First-principles data

Q: What does DFT (r2SCAN) give for Sc2PdS (Cmcm)?
A: The plasma frequency is 3.89 eV, the rms Fermi velocity is 4.74 ×10⁵ m/s, the resistivity times mean free path is 16.9 ×10⁻¹⁶ Ω m², the lowest plasma frequency is 1.82 eV, the highest plasma frequency is 4.61 eV and the resistivity times mean free path along best axis is 12.3 ×10⁻¹⁶ Ω m².

Q: What does r²SCAN+rVV10 give for C17H23Cl2N3O2Zn (P1)?
A: The energy above hull is 170 meV/atom, the cohesive energy is 4.60 eV/atom and the density is 1.60 g/cm³.